Ir3 Nb4 Pt1 (space group No. 10), pressure: 2.5 GPa by DFT (r2SCAN) => volume 15.8 Å³ per atom
Cu2 Pt1 Sc2 (space group No. 139), ε_[110] = -1.6%, uniaxial by hybrid DFT (HSE06) => computed band gap 0.00 eV
C4H4N8O2 (space group No. 14) by HSE06+D3(BJ) => lowest optical phonon at the zone centre (negative if imaginary) 45.31 cm⁻¹
cotunnite-type SnCl2 (space group Pnma), started as Pnma by SevenNet-l3i5 (machine-learned potential) (remark: doubtful: it includes the strain energy of another functional's geometry) => energy of formation -1.02 eV per atom [experiment: formation enthalpy = -325.1 kJ/mol (298 K)]